Simulation summary

Within DFT-PBEsol, BaSrNiSbO6 (F-43m, cubic) is found to have an incompressibility of 157 GPa.
Within EAM (force field), Ti2Ta (P6/mmm, hexagonal) is found to have an incompressibility of 120 GPa.
Be2GeSiAs4 (I-4) was studied in DFT-PBEsol, where its incompressibility equals 79 GPa.
Within DFT-HSE06, Cs2MgBr3Cl (Immm) is found to have an incompressibility of 16 GPa.
Within DFT-r2SCAN, AgInS2O8 (C2/m, monoclinic) is found to have an incompressibility of 44 GPa.
Fe2BiSb3F16 (Cm, monoclinic) was studied in PET-OMat-S (machine-learned potential), where its incompressibility equals 32 GPa.
YNiAl5 (P4/mmm, tetragonal) was studied in PET-OMat-S (machine-learned potential), where its incompressibility equals 88 GPa.
Sc4Al3N7 (R3m, rhombohedral) was studied in DFT-PBEsol, where its incompressibility equals 229 GPa.
La2Zr2BiSb (Fmm2, orthorhombic) was studied in DFT-r2SCAN, where its incompressibility equals 71 GPa.
Nb2S9 (P-1, triclinic) was studied in rVV10, where its incompressibility equals 24 GPa.
Ba2Mg6Ge3 (P-62m, hexagonal) was studied in SevenNet-l3i5 (machine-learned potential), where its incompressibility equals 36 GPa.
Within DFT-r2SCAN, ordered LuSe0.75S0.25 (Pm-3m, cubic) is found to have an incompressibility of 97 GPa.